Na2KAsBr6 [R3, No. 146] | r2SCAN+rVV10 | magnitude of the As quadrupole coupling constant: 2.73 MHz | highest NQR transition frequency for As: 1.37 MHz
ZnCuCsTe2 [Cmme, No. 67] | r2SCAN+rVV10 | magnitude of the Cu quadrupole coupling constant: 47.8 MHz | highest NQR transition frequency for Cu: 24.1 MHz | zinc electric field gradient (V_zz): -0.73 ×10²¹ V/m² | EFG asymmetry parameter η at the Zn site: 0.64 | magnitude of the Zn quadrupole coupling constant: 2.15 MHz | highest NQR transition frequency for Zn: 0.603 MHz
Al5IrNiSr [Imm2, No. 44] | r2SCAN | magnitude of the Ni quadrupole coupling constant: 6.93 MHz | highest NQR transition frequency for Ni: 3.65 MHz
LiCu2Sn [P63/mmc] | r2SCAN | magnitude of the Cu quadrupole coupling constant: 10.6 MHz | highest NQR transition frequency for Cu: 5.30 MHz | tin electric field gradient (V_zz): -12.4 ×10²¹ V/m² | EFG asymmetry parameter η at the Sn site: 0.00
AlNbO4 [P2/c] | r2SCAN | magnitude of the Nb quadrupole coupling constant: 90.8 MHz | highest NQR transition frequency for Nb: 15.1 MHz
Sn2SrBa2Sb4 [C2/m, No. 12] | r2SCAN+rVV10 | magnitude of the Sr quadrupole coupling constant: 12.2 MHz | highest NQR transition frequency for Sr: 1.87 MHz | tin electric field gradient (V_zz): -11.4 ×10²¹ V/m² | EFG asymmetry parameter η at the Sn site: 0.51
IrNiSrP2 [I-4m2, No. 119] | r2SCAN | magnitude of the Ni quadrupole coupling constant: 14.9 MHz | highest NQR transition frequency for Ni: 7.47 MHz | phosphorus electric field gradient (V_zz): -1.04 ×10²¹ V/m² | EFG asymmetry parameter η at the P site: 0.37
RhMnTi2 [P4/mmm, No. 123] | r2SCAN | magnitude of the Mn quadrupole coupling constant: 18.7 MHz | highest NQR transition frequency for Mn: 5.61 MHz | rhodium electric field gradient (V_zz): -3.11 ×10²¹ V/m² | EFG asymmetry parameter η at the Rh site: 0.00
C7H10ClN3O3S [P-1, No. 2] | r2SCAN+rVV10 | magnitude of the Cl quadrupole coupling constant: 70.7 MHz | highest NQR transition frequency for Cl: 35.5 MHz
In3Pt4Ba2Sb [P-4m2, No. 115] | r2SCAN | magnitude of the Sb quadrupole coupling constant: 147 MHz | highest NQR transition frequency for Sb: 44.0 MHz
CrVI4 [P-1] | r2SCAN+U+rVV10 | magnitude of the V quadrupole coupling constant: 1.30 MHz | highest NQR transition frequency for V: 0.265 MHz
DyCsS2 [R-3m, No. 166] | r2SCAN+rVV10 | magnitude of the S quadrupole coupling constant: 0.396 MHz | highest NQR transition frequency for S: 0.198 MHz